Q: What does r2SCAN+rVV10 give for AgCu₂AsSe₄ (I4̄2m, no. 121)?
A: The magnetic moment per atom is 0.0 μB/atom.

Q: What does r2SCAN+rVV10 give for MoAl₁₅Bi₈As₈ (C2, no. 5) (remark: the magnetic order is undecided)?
A: The magnetic moment per atom is 0.1 μB/atom.

Q: What does hybrid DFT (HSE06) give for CuIn3Se5 (C2221)?
A: The magnetic moment per atom is 0.0 μB/atom.

Task: estimate the DFT (r2SCAN) result for Mg₂AuGa (P2₁/m, no. 11).
Answer: magnetic moment per atom 0.0 μB/atom

Task: estimate the hybrid DFT (HSE06) result for ordered Sn₀.₅Ge₀.₅O₂ (P2/c, no. 13).
Answer: magnetic moment per atom 0.0 μB/atom

Q: What does r2SCAN+rVV10 give for CuSe₃Br (Pmna, no. 53)?
A: The magnetic moment per atom is 0.0 μB/atom.

Q: What does hybrid DFT (HSE06) give for BaSr2Sn3O9 (C2)?
A: The magnetic moment per atom is 0.0 μB/atom.

Q: What does DFT (r2SCAN) give for Al₂SiSe (I4̄2d, no. 122)?
A: The magnetic moment per atom is 0.0 μB/atom.

Task: estimate the DFT (r2SCAN) result for Hf4ZrC4 (I4/m).
Answer: magnetic moment per atom 0.0 μB/atom

Q: What does r2SCAN+rVV10 give for NaSb(PO₄)₂ (C2/m, no. 12)?
A: The magnetic moment per atom is 0.0 μB/atom.

Q: What does r2SCAN+U give for Li₄CrO₄ (Cmcm, no. 63) (remark: the magnetic order is undecided)?
A: The magnetic moment per atom is 0.2 μB/atom.

Q: What does r2SCAN+D4 give for 3R-tantalum carbosulfide (R3̄m, no. 166)?
A: The magnetic moment per atom is 0.0 μB/atom.

Task: estimate the DFT (r2SCAN) result for Ca₂Mn₃O₈ (C2/m, no. 12).
Answer: magnetic moment per atom 0.0 μB/atom

Task: estimate the r2SCAN0 result for Hf7RuO16 (R-3m).
Answer: magnetic moment per atom 0.1 μB/atom

Task: estimate the DFT (r2SCAN) result for Mg₂Au₅Ga (Pbam, no. 55).
Answer: magnetic moment per atom 0.0 μB/atom

Task: estimate the DFT (r2SCAN) result for Hf₂GeN (P6₃/mmc, no. 194).
Answer: magnetic moment per atom 0.0 μB/atom

Task: estimate the DFT (r2SCAN) result for TbFe4Al8 (I4/mmm) (remark: 4f moments left out).
Answer: magnetic moment per atom 0.5 μB/atom

Q: What does r2SCAN+rVV10 give for AgTe₃ (Im3̄m, no. 229)?
A: The magnetic moment per atom is 0.0 μB/atom.

Q: What does DFT (r2SCAN) give for CaRh₃Ge₂ (P6/mmm, no. 191)?
A: The magnetic moment per atom is 0.0 μB/atom.

Q: What does DFT (PBEsol) give for W7Mo (Im-3m)?
A: The magnetic moment per atom is 0.0 μB/atom.

Q: What does DFT (r2SCAN) give for Ce₂Co₁₅Ga₂ (R3̄m, no. 166)?
A: The magnetic moment per atom is 1.2 μB/atom.

Q: What does r2SCAN+rVV10 give for Sr2Au3Sn5 (Cmc21)?
A: The magnetic moment per atom is 0.0 μB/atom.

Q: What does hybrid DFT (HSE06) give for rutile-type zirconia (P4₂/mnm, no. 136)?
A: The magnetic moment per atom is 0.0 μB/atom.

Q: What does DFT (r2SCAN) give for Sc₂AsS (P6₃/mmc, no. 194)?
A: The magnetic moment per atom is 0.0 μB/atom.

Q: What does r2SCAN+rVV10 give for LiLa₃Te₄ (I4/mmm, no. 139)?
A: The magnetic moment per atom is 0.0 μB/atom.

Q: What does r2SCAN+U give for Lu₂₄Cu₇MnO₄₈ (P1̄, no. 2) (remark: the magnetic order is undecided)?
A: The magnetic moment per atom is 0.1 μB/atom.

Q: What does DFT (r2SCAN) give for La₃Co₄Si₄ (I4̄3m, no. 217)?
A: The magnetic moment per atom is 0.0 μB/atom.

Q: What does DFT (r2SCAN) give for GdNi₂Ga (Pna2₁, no. 33) (remark: the magnetic order is undecided)?
A: The magnetic moment per atom is 1.8 μB/atom.

Q: What does DFT (r2SCAN) give for Zr₂Cu (I4/mcm, no. 140)?
A: The magnetic moment per atom is 0.0 μB/atom.

Task: estimate the DFT (r2SCAN) result for La₂SbH₃ (C2/m, no. 12).
Answer: magnetic moment per atom 0.0 μB/atom

Q: What does DFT (r2SCAN) give for RbKTeO4 (Ama2)?
A: The magnetic moment per atom is 0.0 μB/atom.

Task: estimate the DFT (r2SCAN) result for HfCd (P4/nmm).
Answer: magnetic moment per atom 0.0 μB/atom